Compound  Method  E_form [eV/atom]
Ti4C3Si MAX phase  r2SCAN meta-GGA  -1.00